zircon-type ScPO4 in I4_1/amd (-1% isotropic strain within the (001) plane) was studied in rSCAN, where its directional harmonic mean hole mass ⟨1/m_h*⟩⁻¹ equals 2.260 m0.
cubic CoCuAl2 in Fm-3m was studied in DFT (PBE) (remark: without LO-TO splitting), where its highest-frequency Γ mode without LO–TO splitting equals 316 cm⁻¹.
Within DFT (PBEsol), orthorhombic In4Ga4As7Sb in Amm2 (uniaxially strained by -1.6% along [100]) is found to have a cell length a of 4.130 Å, a b lattice parameter of 8.383 Å, a unit-cell parameter c of 23.96 Å, a ρ of 5.543 g/cc, an average nearest-neighbor distance of 2.521 Å and a shortest Ga–neighbor distance in the first coordination shell of 2.476 Å.
Within DFT (PBEsol), PdCd3 in Pm-3m (+1.5% uniaxial strain along [001]) is found to have a cell volume per atom of 18 A^3/atom.
monoclinic FeTi2P2Cl2 in Cm was studied in r2SCAN meta-GGA (remark: doubtful: the average over energy may be far from the value at the Fermi level itself, and can even change the other way), where its average DOS within approximately ±0.2 eV of the Fermi level equals 0.642 states/eV per atom.
Within DFT (PBE), tetragonal HfZr3O8 in I-42m is found to have a cell length a of 5.109 Å, a unit-cell parameter c of 10.54 Å, a ρ of 7.000 g/cc, an average nearest-neighbor distance of 2.068 Å, a shortest Hf–neighbor distance in the first coordination shell of 2.058 Å and a longest Hf bond length in the first coordination shell of 2.058 Å.
monoclinic CSn3 in Pm was studied in DFT (PBEsol), where its cell volume per atom equals 24 A^3/atom.
Cd6SeSTe4 in P3 was studied in r2SCAN meta-GGA, where its cell volume per atom equals 32 A^3/atom.
Within DFT (PBEsol), monoclinic Mn3Ga in Pm (-0.75% isotropic strain within the (001) plane) is found to have a net spin moment of 0.0 Bohr magnetons per atom. In the lab, unstrained Mn3Ga (D022, I4/mmm) shows a saturation moment per atom of 0.26 μB.
Within MACE-MPA-0 (machine-learned potential), hexagonal Ag3Cu3Sn2 in P-6m2 is found to have a compression modulus of 78 GPa.
monoclinic GaAl3O6 in Pm (+2.4% isotropic strain within the (001) plane) was studied in PET-OMAD-S (machine-learned potential), where its strain energy equals 16.77 meV per atom and its half-trace of the in-plane stress tensor (compression negative) equals 11.21 GPa.
A sheet of In2SeS was studied in DFT (PBEsol), where its average in-plane Young's modulus of the sheet equals 54.27 N/m.
Within LAK, trigonal ScAl3B2N6 in P3m1 is found to have a directional harmonic mean hole mass ⟨1/m_h*⟩⁻¹ of 0.792 m0.
baddeleyite-type HfO2 was studied in r2SCAN meta-GGA, where its directional harmonic mean hole mass ⟨1/m_h*⟩⁻¹ equals 2.518 m0.
cubic Cu3SbTe4 in Pm-3m was studied in DFT (PBEsol), where its lowest ω_opt(Γ) (< 0 if imaginary) equals 30.23 cm⁻¹.
tetragonal RuNiGeSi in P4mm was studied in DFT (PBEsol), where its lowest ω_opt(Γ) (< 0 if imaginary) equals 114.3 cm⁻¹.